| Compound | System | Theory | Remark | Gibbs energy of reaction at 25 °C [kJ/mol] |
|---|---|---|---|---|
| solution-phase reaction H2O2 + Al(OH)2(OAlF2(H2O))(H2O) → AlF2(OOH)(H2O) + Al(OH)3(H2O) (H2O solvent) | 1 M undissociated species in pure water, implicit solvent only | PBE0-D3(BJ)/SMD//B3LYP-D4 | checked against only a few measurements | 62.4 |
| the aqueous reaction H2O2 + Si(OH)2(SiH3)2 → H2O + Si(OH)2(SiH3)(OSiH3) | undissociated molecules at 1 mol/L in pure water, no explicit solvent | ωB97M-V/C-PCM//B3LYP-D4 | checked against only a few measurements | -548.6 |